First-principles data

gallium zinc oxide (amorphous, 5 Ga per 1 Zn), 12 O atoms (those within 4 Å of the defect) at an O vacancy (charge 0; the missing O was bonded to 3 Ga; nearest metals Ga at 1.5 Å, Ga at 1.5 Å, Ga at 2.4 Å, Ga at 2.9 Å and Ga at 3.3 Å) / r²SCAN (remark: not checked against measurements; a learned potential made the glass) / mean initial-state O 1s binding-energy shift (relative to the same atoms without the defect): -0.04 eV
indium gallium oxide (amorphous, 1 In per 5 Ga), 19 non-hydroxyl O atoms (those within 4 Å of the defect) at an O vacancy holding two H (charge +2; as one H on metal and a hydroxyl; the missing O was bonded to 1 In and 2 Ga; nearest metals Ga at 1.8 Å, Ga at 1.9 Å, In at 2.3 Å, Ga at 3.1 Å and Ga at 3.3 Å) / r²SCAN (remark: not checked against measurements; a learned potential made the glass; without the cell's charged background, about 0.2 eV higher per unit of positive charge) / mean initial-state O 1s binding-energy shift (relative to the same atoms without the defect): 0.17 eV
amorphous In-Ga-Zn oxide (In:Ga:Zn = 3:2:1), 12 non-hydroxyl O atoms (those within 4 Å of the defect) at interstitial H (charge -1; as a hydroxyl; nearest metals Ga at 2.4 Å, In at 2.8 Å, Zn at 2.9 Å, Zn at 3.0 Å and Ga at 3.6 Å) / r²SCAN (remark: not checked against measurements; a learned potential made the glass; it may ionize in a larger cell; metals trap two of the electrons, and in HSE06 such forms are almost never as stable as charge +1; includes a lasting rearrangement of the glass; without the cell's charged background, about 0.2 eV higher per unit of positive charge) / mean initial-state O 1s binding-energy shift (relative to the same atoms without the defect): -0.02 eV
gallium zinc oxide (amorphous, 2 Ga per 1 Zn), 18 O atoms (those within 4 Å of the defect) at an O vacancy with one H 3.6 Å away (charge -1; as H on metal; the missing O was bonded to 2 Ga and 1 Zn; the metals nearest to the vacant site are Ga at 1.5 Å, Ga at 1.6 Å, Zn at 2.1 Å, Ga at 3.2 Å and Ga at 3.2 Å) / r²SCAN (remark: not checked against measurements; a learned potential made the glass; metals trap two of the electrons; includes a lasting rearrangement of the glass; without the cell's charged background, about 0.2 eV higher per unit of positive charge) / mean initial-state O 1s binding-energy shift (relative to the same atoms without the defect): -0.05 eV